Simulation summary

When monoclinic Cs2ThI2Br4 [C2/m, #12] is calculated with MGGAC (remark: doubtful), the hole mass (harmonic mean over directions) is 2.333 m_e.
We ran PET-OMAD-S (machine-learned potential) on orthorhombic La2CdSi2 [Immm, #71] and found that its formation energy is -0.64 eV per atom.